DFT results

CuNi3Ca2Sb4 (space group P-4m2) / r²SCAN / formation energy from the elements -0.52 eV per atom
AlAuLa2 (space group P21/m) / r²SCAN / reflectance at a wavelength of 450 nm 50 % / reflectance at a wavelength of 550 nm 59 % / reflectance at a wavelength of 633 nm 59 % / reflectance at a wavelength of 650 nm 59 %
Ir3La3Si7 (space group Amm2), 193Ir Mössbauer resonance / r²SCAN / average Mössbauer isomer shift (IS) referenced to iridium metal 0.87 mm/s
PdAu2Ga4 (space group C2/m) / r²SCAN / elastic constant C46 10.2 GPa
Ta2Rh3Ir3 (space group Pmmm) / r²SCAN / Ta 5d partial density of states at the Fermi level per eV per Ta atom 0.14 / Rh 4d partial density of states at the Fermi level per eV per Rh atom 0.37 / Ir 5d partial density of states at the Fermi level per eV per Ir atom 0.38
PaAc2TlS6 (space group R3) / r²SCAN+rVV10 shifted to the HSE06 gap / calculated excess of the optical onset over the energy gap 0.30 eV / photon energy at which the direct absorption coefficient reaches 10 μm⁻¹ 3.08 eV / α_direct at λ = 589 nm 0.00 per μm / η_max of an ideal 0.5 μm thick solar cell (direct transitions only) 7.8 %
cubic perovskite CoTlF3 / r²SCAN+U / K/μ 2.42 / longitudinal elastic wave velocity (vl) 4.19 km/s / sound velocity vT (shear mode) 2.16 km/s / average acoustic velocity 2.42 km/s / Debye temp. 298 K / minimum lattice thermal conductivity 0.81 W/(m·K)
ScCl3 (space group R-3) / r²SCAN+rVV10 / Cl quadrupolar coupling magnitude 10.7 MHz / highest NQR transition frequency for Cl 5.47 MHz
Al3NiY3 (space group C2/m) / r²SCAN / D(EF) 0.70 per eV per atom
UIn3Y3Se8 (space group R-3m) / r²SCAN+rVV10 / centroid of the occupied U 5f PDOS (E_VBM = 0) -1.06 eV / Se 4p orbital occupancy per atom 4.6 / centroid of the occupied Se 4p PDOS (E_VBM = 0) -3.01 eV
Ru3MnTi4 (space group P4/mmm) / r²SCAN / magnetic polarization J 0.11 T / degree of spin polarisation at the Fermi energy -24 %
La2Cu2O2TeSe (space group P4mm) / r²SCAN / pressure derivative of the band gap -13.3 meV/GPa / calculated volumetric deformation potential of the energy gap 1.01 eV / calculated volume deformation potential of the minimum direct band gap 1.01 eV / bulk modulus −V(∂P/∂V) 75.4 GPa